Simulation summary

When MgHgH<sub>3</sub>F [No. 38] is calculated with GGA-PBEsol, the maximum first-shell H–neighbour separation r<sub>max</sub> is 2.068 Å.
When Li<sub>2</sub>ZnTiH<sub>8</sub> [No. 2] ([001] axis strained uniaxially by +1.5%) is calculated with GGA-PBEsol, the maximum first-shell H–neighbour separation r<sub>max</sub> is 2.316 Å and the average lateral strain is -0.187 %.